With DFT-r2SCAN, we obtain for Cu at the (530)[001] Σ17 symmetric tilt GB in bcc Mo (one solute atom per 0.87 nm²) (remark: only its sign was checked against measurements) a change in Griffith work of interfacial separation per solute atom (Rice-Wang, negative if embrittling), solute at the energetically preferred site on either fracture surface of -0.73 eV and a change in work of separation per area, solute in the most favourable surface site on either side of the fracture of -0.13 J/m^2.